Crystal & Symmetry & Case & Theory & Result \\
\hline
Al3GaIn4Sb8 & R3m, #160 & Cd_In (site 1 of 2), 1/8 substitution & DFT (r2SCAN) & lattice constant a 8.957 Å; lattice constant c 22.15 Å; mean distance from the doped site to its 4 nearest neighbours 2.780 Å; change in volume per atom -0.357 % \\
HgSeTeZn & P1, #1 & - & DFT (r2SCAN) & lattice constant a 4.340 Å; lattice constant b 7.478 Å; lattice constant c 7.516 Å \\
B20 CoSi & P2_13, #198 & Ag_Si, doped with 12.5% silver & DFT (r2SCAN) & lattice constant a 4.452 Å; mean distance from the doped site to its 13 nearest neighbours 2.619 Å; change in volume per atom 4.780 % \\
tetragonal HfO3Sr & - & Ta_Sr, 1/8 substitution & DFT (r2SCAN) & lattice constant a 5.710 Å; lattice constant c 8.198 Å; mean distance from the doped site to its 8 nearest neighbours 2.698 Å; change in volume per atom -1.603 % \\
wolframite-type GaNbO4 & - & - & hybrid DFT (HSE06) & lattice constant a 4.602 Å; lattice constant b 5.570 Å; lattice constant c 4.940 Å; density 5.944 g/cm³; mean distance to the nearest neighbour 1.913 Å; β of the conventional cell 90.64 ° \\
B4GaP5 & R3m, #160 & Al_Ga, 1/4 substitution & DFT (r2SCAN) & lattice constant a 3.319 Å; lattice constant c 41.51 Å; mean distance from the doped site to its 4 nearest neighbours 2.238 Å; change in volume per atom 0.059 % \\
O6S2Sr & - & 2D sheet & hybrid DFT (HSE06) & lattice constant a 5.984 Å; height between the outermost atoms 2.856 Å \\
Bi6O12W & R-3, #148 & H_O (next to 1 W), 1/24 substitution & DFT (r2SCAN) & lattice constant a 10.47 Å; lattice constant c 9.338 Å; change in volume per atom 1.037 % \\
Ba3O9TaZr2 & P-3m1, #164 & F_O (next to 2 Zr), 1/18 substitution & DFT (r2SCAN) & lattice constant a 5.902 Å; lattice constant c 7.240 Å; mean distance from the doped site to its 2 nearest neighbours 2.247 Å; change in volume per atom 0.656 % \\
As2Ge2Sr & R-3m, #166 & - & r²SCAN+rVV10 & lattice constant a 4.004 Å; lattice constant c 25.58 Å; density 5.367 g/cm³; mean distance to the nearest neighbour 2.708 Å; mean spacing of the layers 8.528 Å \\
La3O7Ta & P-1, #2 & - & hybrid DFT (HSE06) & lattice constant a 6.656 Å; lattice constant b 6.731 Å; lattice constant c 7.848 Å \\
AsGa7P6 & Cm, #8 & - & DFT (r2SCAN) & lattice constant a 12.85 Å; lattice constant b 3.878 Å; lattice constant c 11.62 Å \\